Computed values

A substitutional chromium impurity at the boron site in hexagonal Mg3BN3 (1 out of 8) was studied in r²SCAN+rVV10, where its substitutional energy equals 4.07 eV.
Within SevenNet-l3i5+D3(BJ) (machine-learned potential), a substitutional silicon impurity at the oxygen site in tausonite (SrTiO3) (1 out of 24) is found to have a substitutional energy of 9.80 eV.
Within PET-OMAD-S (machine-learned potential), a substitutional cadmium impurity at the zinc site (4-fold site) in LaZn3In (space group C2/m, monoclinic) (1 out of 18) is found to have a substitutional energy of 0.03 eV.
A substitutional manganese impurity at the titanium site (next to 1 C and 5 O) in Ti4CO5 (space group P-1, triclinic) (1 out of 12) was studied in HSE (remark: doubtful: it includes the strain energy of another functional's geometry), where its substitutional energy equals 2.41 eV.
A substitutional aluminum impurity at the gallium site (site 1 of 3) in In3Ga3As2Sb4 (space group Pmm2, orthorhombic) (1 out of 6) was studied in r²SCAN, where its substitutional energy equals -0.07 eV.
A substitutional tin impurity at the carbon site (site 3 of 3) in ordered Ge0.75Si0.25C (space group Cm, monoclinic) (1 out of 16) was studied in r²SCAN, where its substitutional energy equals 2.74 eV.
A substitutional arsenic impurity at the tellurium site (site 4 of 4) in NbMo2ReTe8 (space group Pmm2, orthorhombic) (1 out of 32) was studied in rVV10, where its substitutional energy equals 0.65 eV.
Within r²SCAN+D3(BJ), a substitutional bismuth impurity at the sulfur site in TaSnSSe3 (space group P3m1, trigonal) (1 out of 4) is found to have a substitutional energy of 2.38 eV.
A substitutional selenium impurity at the carbon site (6-fold site) in Al6C3N2 (space group R-3m, rhombohedral) (1 out of 12) was studied in r²SCAN, where its substitutional energy equals 2.66 eV.
A substitutional silver impurity at the tungsten site in WAlO4 (space group Cmmm, orthorhombic) (1 out of 4) was studied in GGA-PBEsol (remark: doubtful: a missing or small moment may come from starting with too little spin, or none), where its substitutional energy equals 5.22 eV.
A substitutional zinc impurity at the nickel site (site 2 of 3) in Sr2Ni4Ga3Sn (space group C222, orthorhombic) (1 out of 12) was studied in BLYP (remark: doubtful: it includes the strain energy of another functional's geometry), where its substitutional energy equals 0.33 eV.
A substitutional chlorine impurity at the boron site in YB (space group R-3m, rhombohedral) (1 out of 14) was studied in PET-MAD-S 1.6 (machine-learned potential), where its substitutional energy equals 1.68 eV.
Cd substituting for Ru in B2 RuAl (space group Pm-3m) (1 in 16) was studied in HSE, where its substitutional energy equals 0.43 eV.
A substitutional magnesium impurity at the gallium site (next to 1 In and 3 Se) in ordered In0.5Ga0.5Se (space group P-6m2, hexagonal) (1 out of 12) was studied in r²SCAN+rVV10 (remark: doubtful: it includes the strain energy of another functional's geometry), where its substitutional energy equals -0.26 eV.
A substitutional magnesium impurity at the sodium site in NaLiBa2H6 (space group P4/mmm, tetragonal) (1 out of 4) was studied in GGA-PBEsol, where its substitutional energy equals -0.14 eV.
Within HSE, a substitutional arsenic impurity at the sulfur site (next to 2 Mo and 1 W) in a sheet of WMoS2Se2 (1 out of 12) is found to have a substitutional energy of 2.26 eV.
A substitutional ruthenium impurity at the cobalt site in Co2AlSi2 (space group P-3m1, trigonal) (1 out of 12) was studied in r²SCAN+rVV10, where its substitutional energy equals 0.37 eV.
A substitutional platinum impurity at the copper site in CuAu-ordered CuInS2 (1 out of 8) was studied in MACE-MPA-0 (machine-learned potential), where its substitutional energy equals 1.06 eV.
Within r²SCAN, a substitutional chlorine impurity at the oxygen site in CdO (space group I4/mcm, tetragonal) (1 out of 16) is found to have a substitutional energy of 1.12 eV.
A substitutional antimony impurity at the germanium site (next to 2 Ge and 2 Si) in ordered Si0.5Ge0.5 (space group R3, rhombohedral) (1 out of 16) was studied in BLYP (remark: doubtful: it includes the strain energy of another functional's geometry), where its substitutional energy equals 0.56 eV.
Within HSE, a substitutional chromium impurity at the vanadium site (next to 1 Rh and 13 V) in V7Rh (space group I4/mmm, tetragonal) (1 out of 28) (remark: doubtful: it includes the strain energy of another functional's geometry) is found to have a substitutional energy of 0.97 eV.
Ru substituting for Rh in Mn3Rh2Se8 (space group C2/m) (1 in 4) was studied in GGA-PBEsol (remark: not the ground state; doubtful: this method may have relaxed the cell to another structure than the given one), where its substitutional energy equals 0.42 eV.
A substitutional cadmium impurity at the thallium site in TlBiSSe (space group R3m, rhombohedral) (1 out of 7) was studied in AM05 (remark: doubtful: it includes the strain energy of another functional's geometry), where its substitutional energy equals 1.11 eV.
Within r²SCAN, Br substituting for Te (7-fold site) in CuAu2Te4 (space group C2/m) (1 in 16) (remark: doubtful: it includes the strain energy of another functional's geometry) is found to have a substitutional energy of -0.41 eV.